First-principles data

Within PET-OMAD-S+D3(BJ) (machine-learned potential), the (11-20) facet of trigonal Cd2SSe (space group P3m1) (4.3 Å film) is found to have a γ_surf of 0.5 J/m2.
The (010) facet of orthorhombic hafnium titanate (space group P21212) (10.1 Å film) was studied in rVV10 (remark: doubtful: it includes the strain energy of another functional's geometry), where its γ_surf equals 1.5 J/m2.
The (11-20) facet of rhombohedral Al2PAs (space group R3m) (9.9 Å film) was studied in r2SCAN (remark: doubtful: it includes the strain energy of another functional's geometry), where its γ_surf equals 0.9 J/m2.
Within PET-OMat-S (machine-learned potential), the (001) facet of monoclinic NiCdSb4 (space group P21/c) (9.9 Å film) is found to have a γ_surf of 0.2 J/m2.
The (010) facet of orthorhombic RuAl2N3 (space group Pmmn) (8.3 Å film) was studied in LDA (remark: doubtful: it includes the strain energy of another functional's geometry), where its γ_surf equals 1.6 J/m2.
The (11-20) facet of hexagonal KSn2AsBr2 (space group P-6m2) (6.3 Å film) was studied in MACE-MPA-0 (machine-learned potential), where its γ_surf equals 0.2 J/m2.
Within WC, the (0001) facet of rhombohedral InGaO3 (space group R-3) (9.5 Å film) (remark: doubtful: it includes the strain energy of another functional's geometry) is found to have a γ_surf of 1.2 J/m2.
The (010) facet of monoclinic Zn2HfSnO6 (space group P21/c) (5.4 Å film) was studied in PBEsol, where its γ_surf equals 1.2 J/m2.